r2SCAN with semicore states predicts that an O atom (bonded to 1 In and 2 Ga at 1.83 to 2.16 Å) (the higher in coupling of 2 such) in melt-quenched amorphous InGaZnO4 (quench rate 3 K/ps) (defect-free, quenched sample 1) (remark: such values missed their lab check; a learned potential made the glass) has a ¹⁷O NMR quadrupolar coupling parameter C_Q of 4.36 MHz.